DFT results

We ran LDA on a (10-10)-oriented surface of titanium cobalt germanide Ti2Co3Ge (P63/mmc, hexagonal) (4.2 Å thick) and found that its theoretical band gap is 0.00 eV. When intermetallic Y2Pt3AuGa4 (P-4m2, tetragonal) is calculated with AM05, the near-Fermi-level density of states (DOS, window half-width ≈ 0.4 eV) is 0.531 states/eV per atom. When the neutral Li interstitial (Li_i) in Ge5Si (R32, rhombohedral) (48-atom simulation cell, Ge-rich chemical potentials) is calculated with GGA-PBEsol, the formation enthalpy is -0.02 eV. We ran HSE on a slab cut parallel to the (0001) plane of manganese gallium silicide Mn2Ga2Si (~10 Å thick, indexed on the ordered crystal's axes, outermost Ga replaced by Al) and found that its theoretical band gap is 0.00 eV. When a neutral vacant H site (Va_H) in LiH3N3C3O3Cl (R3m, rhombohedral) (28-atom supercell) is calculated with GGA-PBEsol, the total spin magnetic moment of the cell is 1 μB and the maximum site-projected spin moment is 0.428 μB. We ran GGA-PBEsol on a neutral vacant Se site (Va_Se) (site 6 of 7) in a sheet of V2Pt3S3Se7 (30-atom supercell) (remark: doubtful) and found that its workfunction is 5.27 eV. When the strontium rhodium fluoride SrRhF6 (R-3m, rhombohedral) is calculated with PBEsol+SOC, the maximum site-projected spin moment is 0.585 μB and the maximum absolute site-resolved orbital moment m_orb is 0.438 μB. We ran HSE on In2HfSiO7 (Cm, monoclinic) and found that its ΔEf is -2.46 eV/atom. We ran r²SCAN on Br substituting for Te (4-fold site) in Sc3Te4 (Pbam) (1 in 16) and found that its near-Fermi-level density of states (DOS, window half-width ≈ 0.4 eV) is 0.447 states/eV per atom. We ran r²SCAN on a slab cut parallel to the (110) plane of intermetallic CaMgAuIn (~12 Å thick, indexed on the ordered crystal's axes, outermost In replaced by Zn) (remark: doubtful) and found that its near-Fermi-level density of states (DOS, window half-width ≈ 0.2 eV) is 0.554 states/eV per atom. When As at the Sb position (As_Sb) in Mg2InSbN4 (Pmn21, orthorhombic) (substitution level 1/4) is calculated with MS1 (remark: doubtful: it includes the strain energy of another functional's geometry), the energy of substitution is -0.54 eV. When the magnesium antimonide Mg7Sb (P-6m2, hexagonal) is calculated with mBEEF (remark: doubtful), the near-Fermi-level density of states (DOS, window half-width ≈ 0.4 eV) is 0.372 states/eV per atom. When the francium lithium mercury sulfide FrLiHgS2 (I-4m2, tetragonal) is calculated with HSE (remark: doubtful: it includes the strain energy of another functional's geometry), the ΔEf is -0.94 eV/atom. When a (100)-oriented surface of barium magnesium aluminum silicide BaMgAl2Si (Imm2, orthorhombic) (9.0 Å thick) is calculated with r²SCAN, the nearest-neighbor distance averaged over all atoms is 2.761 angstrom, the extent of the slab's atomic coordinates along the surface normal is 7.206 angstrom and the shortest interatomic distance is 2.516 angstrom. We ran GGA-PBEsol on a (010)-oriented surface of lanthanum platinum copper germanide La2PtCuGe4 (Amm2, orthorhombic) (6.5 Å thick) and found that its workfunction is 3.95 eV. When CuIn2PSe2(100) (I-4m2, tetragonal) (10.3 Å thick) is calculated with MS0, the CBM depth below vacuum is 4.36 eV. When a 2D sheet of ordered W0.5Mo0.5S0.5Se1.5 (Pm, monoclinic) (thickness of 2 layers) is calculated with r2SCAN+D3(BJ), the hole effective mass (harmonic mean over directions) is 1.229 m_e. We ran HSE on Al substituting for Hg in Cd2HgZnTe4 (R3m) (1 in 4) and found that its theoretical widest DOS gap near the Fermi level EF is 1.077 eV and its theoretical energy gap between occupied and unoccupied states is 0.000 eV. When a neutral Zr-on-Sr antisite defect (Zr_Sr) in strontium zirconium nitride SrZrN2 (R-3m, rhombohedral) (52-atom supercell) is calculated with r²SCAN, the mean outward relaxation of the nearest neighbours around the defect is -0.304 angstrom and the max. displacement of host atoms is 0.309 angstrom. We ran GGA-PBEsol on intermetallic La2Pd2Au3(001) (C2/m, monoclinic) (6.7 Å thick) (remark: doubtful) and found that its near-Fermi-level density of states (DOS, window half-width ≈ 0.2 eV) is 0.813 states/eV per atom. When a (001)-oriented surface of potassium nickel chloride K2NiCl4 (I4/mmm, tetragonal) (15.0 Å thick) is calculated with r2SCAN+rVV10 (remark: doubtful: it includes the strain energy of another functional's geometry), the specific surface energy is 0.19 J/m2. We ran HSE on a neutral As vacancy (next to 3 Mo and 1 Nb) in MoNbAs3 (C2/m) (30-atom cell) and found that its near-Fermi-level density of states (DOS, window half-width ≈ 0.4 eV) is 0.365 states/eV per atom. We ran OFR2 on a (001)-oriented surface of nickel phosphide Ni3P (Cmcm, orthorhombic) (16.4 Å thick) and found that its theoretical band gap is 0.00 eV. When bulk Ni3P (I-4) is measured, the band gap is 0 eV (a metal, no gap). When intermetallic Au5Zn2Al2(001) (C2/m, monoclinic) (10.4 Å thick) is calculated with r²SCAN, the near-Fermi-level density of states (DOS, window half-width ≈ 0.2 eV) is 0.239 states/eV per atom.